Simulation summary

When the N-Ca pair (N(O)–Ca(Ga)) in β-gallia (C1-symmetric configuration at the Ga (CN 6) and O (CN 3) positions, charge +3) is calculated with PBEsol at r2SCAN's lattice, the interatomic distance d_N–O from the defect N, averaged over 2 adjacent O atoms is 1.353 Å. We ran HSE06 at r2SCAN's lattice on the N-Mg pair (N(O)–Mg(Zr)) in m-zirconium oxide (charge state +3, 3-fold coordinated O site, C1 symmetry) and found that its interatomic distance d_N–O from the defect N, averaged over 2 adjacent O atoms is 1.251 Å. When the N-Al pair (N(O)–Al(Sc)) in cubic scandium(III) oxide in Ia-3 (charge state +4, C1 symmetry) is calculated with HSE06 at r2SCAN's lattice, the interatomic distance d_N–O from the defect N, averaged over 2 adjacent O atoms is 1.313 Å and the interatomic distance d_Al–O from the defect Al, averaged over 3 adjacent O atoms is 1.742 Å.